Computed values

crystal & case & theory & remark & E$_{B}$(C 1s) (adsorbate-free surface E$_{vac}$ = 0, calibrated to one experimental line) [eV] \\
\hline
(101) face of alpha-cristobalite SiO$_{2}$ carrying 4.9 hydroxyls per square nanometre as single silanols & C atom (in a molecule with no bond to the surface; bonded to 2 H, N and C; one of 8 alike) of intact adsorbed Hf(NEt2)4, 0.61 nm⁻² coverage & PBEsol ΔSCF on r²SCAN+rVV10 geometries & its lab check passed, but had no case like this; at best metastable, as a reacted form is lower & 290.99 \\